Computed values

CaLaNi10 (Pmmm)
functional: r²SCAN with spin–orbit coupling
MCA constant: 0.50 MJ/m³
magnetocrystalline anisotropy energy: 0.051 meV per magnetic atom
μ₀H_K: 4.2 T
magnetic hardness parameter: 2.68
theoretical limit of the magnetic energy product (BH)_max: 17 kJ/m³
spin magnetisation: 0.29 T

Na$_2$PuSe$_2$S (No. 12)
functional: DFT-r2SCAN
abs(m$_{spin}$) on Pu (SOC): 3.91 μ_B
total spin magnetic moment with spin-orbit coupling: 3.87 μB per formula unit

MnAu$_4$Zn$_3$ (No. 123)
functional: DFT-r2SCAN
volume scaling exponent of the magnetic moment: 0.31
bulk modulus (K): 131 GPa

MgRhAl$_4$ (No. 51)
functional: DFT-r2SCAN
real part of the dielectric function at 633 nm: 3.1
imaginary permittivity ε″ at 633 nm: 35

LaRhCN (No. 129)
functional: DFT-r2SCAN
carbon electric field gradient (V$_{zz}$): -2.00 ×10²¹ V/m²
electric field gradient asymmetry η at the carbon nucleus: 0.00
nitrogen electric field gradient (V$_{zz}$): 1.15 ×10²¹ V/m²
electric field gradient asymmetry η at the nitrogen nucleus: 0.00
magnitude of the N quadrupole coupling constant: 0.566 MHz
highest N NQR frequency: 0.425 MHz

CoPd$_8$ (No. 139)
functional: DFT-r2SCAN
ρλ along the worst axis: 8.61 ×10⁻¹⁶ Ω m²
spin polarization P of the electric current: 26 %

antiperovskite Tb$_3$AlC
functional: DFT-r2SCAN
intensity reflection coefficient at 450 nm: 58 %
intensity reflection coefficient at 550 nm: 48 %
intensity reflection coefficient at 633 nm: 47 %
intensity reflection coefficient at 650 nm: 46 %

Ba$_2$PrSbO$_6$ (No. 148)
functional: DFT-r2SCAN
electron density-of-states effective mass: 1.2 m_e
N$_c$ at 300 K: 3.1e+19 cm⁻³
splitting between the lowest and second-lowest conduction bands: 0.60 eV
m$_h$*: 3.9 m_e
DOS effective mass m*$_{DOS}$ (holes): 11 m_e
effective valence band density of states (300 K): 9.2e+20 cm⁻³